{"compound": "monoclinic HfO2", "system": "aluminum-niobium pair (Al_{Hf}–Nb_{Hf}), charge -1, spin 1/2, about C1 symmetry, nucleus: O with 1 Nb at 2.03 Å and 2 Hf at 2.08 to 2.10 Å, 2.03 Å from the atom with the most spin", "method": "PBEsol on HSE06 geometries", "isotropic ¹⁷O hyperfine constant A_iso [MHz]": 3.31, "A_dip(¹⁷O) (A∥ = A_iso + 2A_dip) [MHz]": -4.30, "e²qQ/h for ¹⁷O [MHz]": 2.29, "Voronoi spin population of the atom [electrons]": 0.040}
{"compound": "alpha-Al2O3", "space_group": "R-3c", "system": "Ir on Al's site, charge +2, spin 1, about C1 symmetry, nucleus: O with 3 Al at 1.88 to 2.04 Å and 1 Ir at 1.95 Å, 1.95 Å from the atom with the most spin", "method": "r2SCAN on HSE06 geometries", "remark": "in a test radical the isotropic part was over 25% off the all-electron value", "isotropic ¹⁷O hyperfine constant A_iso [MHz]": -7.16, "A_dip(¹⁷O) (A∥ = A_iso + 2A_dip) [MHz]": -7.73}